Computed values

Task: estimate the r²SCAN+D3(BJ) result for CdMgZn2Te4 (Pm).
Answer: volume 30.9 Å³ per atom

Q: What does PBE give for F substituting for O (2-fold site) in Cs2SrV4O12 (P4/mmm) (8.33% F)?
A: The theoretical widest gap near the Fermi level is 2.148 eV and the theoretical gap between filled and empty levels is 0.000 eV.

Q: What does BLYP+D3(BJ) give for a TlRbTe(010) slab (Pnma, no. 62) (7.7 Å thick film)?
A: The ionization energy is 3.27 eV.

Task: estimate the PBE result for a neutral Zn-on-Mg antisite (site 2 of 2) in MgZnO2 (P3m1) (32-atom cell, from the pure elements).
Answer: formation energy 2.40 eV